Compound; Space group; System; Functional; Remark; Result
NbAsS; No. 71; -; DFT-LDA; -; density of states within about 0.2 eV of the Fermi level 0.809 states/eV per atom
Cu₂HgO₃; No. 166; -; mBEEF; -; density of states within about 0.2 eV of the Fermi level 0.664 states/eV per atom
ScVN₂; No. 166; constrained to the ScTiN₂ lattice; GGA-PBEsol; -; "density of states within about 0.2 eV of the Fermi level 0.490 states/eV per atom; mean Fermi velocity 3.263 10⁵ m/s; Drude plasma energy (mean over directions) 3.975 eV; Drude plasma energy (in the basal plane) 4.329 eV; Drude plasma energy (along c) 3.149 eV; resistivity times mean free path, ρλ (mean over directions) 11.71 10⁻¹⁶ Ω m²"
Co₂AgAl; No. 156; ε = +2% along [11̄00], all other strain components zero; rMS-RPBEl; -; "density of states within about 0.2 eV of the Fermi level 0.588 states/eV per atom; mean Fermi velocity 3.395 10⁵ m/s; spin polarisation near the Fermi level -43.28 %; largest spin moment on one atom 1.954 μB"
Au₂Ag₃; No. 139; under 3 GPa; DFT-LDA; -; density of states within about 0.2 eV of the Fermi level 0.277 states/eV per atom
PdIn; No. 221; (111) in-plane biaxial strain of -2%; HSE; -; "density of states within about 0.2 eV of the Fermi level 0.259 states/eV per atom; mean Fermi velocity 13.21 10⁵ m/s; energy relative to the unstrained cell 10.30 meV/atom; mean in-plane stress, positive in tension -3.835 GPa"
MgPt2In; I4/mmm; +3% biaxial strain in the (001) plane, other dimensions held; LAK; -; "density of states within about 0.2 eV of the Fermi level 0.365 states/eV per atom; mean Fermi velocity 7.728 10⁵ m/s"
SrAuIn₂Ge; No. 107; ε_[110] = +1%, uniaxial; AM05; -; density of states within about 0.2 eV of the Fermi level 0.275 states/eV per atom
Si3Te4; R-3m; -; r2SCAN+SOC; doubtful; density of states within about 0.2 eV of the Fermi level 0.442 states/eV per atom
Sr2ZrAlO6; Fm-3m; -; GGA-PBEsol; -; "density of states within about 0.2 eV of the Fermi level 0.460 states/eV per atom; shear modulus (Hill average) 87.18 GPa; Young's modulus (Hill average) 221.7 GPa; elastic constant C11 298.4 GPa; elastic constant C12 93.43 GPa; elastic constant C44 78.24 GPa"
ZrRhAg₂; No. 139; -; r²SCAN; -; "density of states within about 0.2 eV of the Fermi level 0.262 states/eV per atom; mean Fermi velocity 6.276 10⁵ m/s; Drude plasma energy (mean over directions) 4.419 eV; Drude plasma energy (in the basal plane) 4.970 eV; Drude plasma energy (along c) 3.031 eV; resistivity times mean free path, ρλ (mean over directions) 18.95 10⁻¹⁶ Ω m²"
VNbP₂; No. 26; constrained to the VWP₂ lattice; N12; -; density of states within about 0.2 eV of the Fermi level 0.393 states/eV per atom
ZrTiPd; No. 123; -; r2SCAN-L; -; density of states within about 0.2 eV of the Fermi level 0.744 states/eV per atom
NbW2MoC4; Cmm2; -; HSE; -; density of states within about 0.2 eV of the Fermi level 0.285 states/eV per atom
Co2TiSi2; I4/mmm; on the lattice of Co2HfSi2; r²SCAN; -; "density of states within about 0.2 eV of the Fermi level 0.523 states/eV per atom; Drude plasma energy (mean over directions) 4.143 eV; Drude plasma energy (in the basal plane) 3.493 eV; Drude plasma energy (along c) 5.204 eV; resistivity times mean free path, ρλ (mean over directions) 12.30 10⁻¹⁶ Ω m²; resistivity times mean free path, ρλ (in the basal plane) 16.05 10⁻¹⁶ Ω m²"
Nb₂CuCS₂; No. 156; under 2.5 GPa; AM05; -; density of states within about 0.2 eV of the Fermi level 0.277 states/eV per atom